DFT results

monoclinic In$_5$Al$_3$PSb$_7$ (space group Pm, no. 6), neutral indium vacancy (site 4 of 5), 32-atom cell, μ$_i$ = μ$_i$(pure element) by vdW-DF2 (remark: doubtful: it includes the strain energy of another functional's geometry) => formation enthalpy 1.3 eV
tetragonal intermetallic Mg$_2$HfIn (space group P4/mmm, no. 123), neutral magnesium vacancy, 32-atom cell, μ$_i$ = μ$_i$(pure element) by r²SCAN => formation enthalpy 1.6 eV
YPd2Sn (space group P63/mmc), neutral Pd interstitial, 32-atom cell, from the pure elements by r2SCAN+SOC (remark: doubtful: it includes the strain energy of another functional's geometry) => formation enthalpy -0.2 eV
cubic intermetallic RhPdCuAl (space group F-43m, no. 216), neutral antisite copper on the aluminum sublattice, 32-atom cell, μ$_i$ = μ$_i$(pure element) by HSE (remark: doubtful: it includes the strain energy of another functional's geometry) => formation enthalpy 3.1 eV
tetragonal ScRh$_2$PtB (scandium rhodium platinum boride) (space group P4/mmm, no. 123), neutral antisite rhodium on the platinum sublattice, 30-atom cell, μ$_i$ = μ$_i$(pure element) by r²SCAN => formation enthalpy 0.2 eV
MgVSiO5 (space group Cc), neutral Mg vacancy, 32-atom cell, from the pure elements by GGA-PBEsol => formation enthalpy 3.9 eV
Ga5N2PAs2 (space group Cm), neutral As vacancy (site 2 of 2), 30-atom cell, from the pure elements by GGA-PBEsol => formation enthalpy 1.3 eV
orthorhombic intermetallic CaYZn$_4$ (space group Immm, no. 71), neutral yttrium vacancy, 24-atom cell, μ$_i$ = μ$_i$(pure element) by r²SCAN => formation enthalpy 3.3 eV
orthorhombic AgAlSnSe$_4$ (silver aluminum tin selenide) (space group Imma, no. 74), neutral antisite aluminum on the silver sublattice, 28-atom cell, μ$_i$ = μ$_i$(pure element) by PET-OMAD-S (machine-learned potential) => formation enthalpy -1.2 eV
tetragonal intermetallic MgAg$_5$Zn$_2$ (space group I4/mcm, no. 140), neutral antisite silver on the magnesium sublattice, 32-atom cell, μ$_i$ = μ$_i$(pure element) by r²SCAN (remark: doubtful) => formation enthalpy 0.4 eV
monoclinic Hf$_3$Se$_4$Te$_2$ (space group C2/m, no. 12), neutral hafnium vacancy (next to 3 Se and 3 Te), 27-atom cell, μ$_i$ = μ$_i$(pure element) by rVV10 => formation enthalpy 4.2 eV
orthorhombic intermetallic ZrAuGaSn (space group Pmmm, no. 47), neutral antisite gold on the zirconium sublattice, 32-atom cell, μ$_i$ = μ$_i$(pure element) by HSE (remark: doubtful: it includes the strain energy of another functional's geometry) => formation enthalpy 2.7 eV